DFT results

| crystal | symmetry | system | functional | result |
|---|---|---|---|---|
| GaGeY(11-20) slab | P3m1, #156 | 4.1 Å slab | SevenNet-l3i5 (machine-learned potential) | surface energy 0.8 J/m² |
| FeRuSnZr(1 1 0) slab | F-43m, #216 | 11.1 Å slab | r²SCAN+rVV10 | net moment 0.5 μB per atom |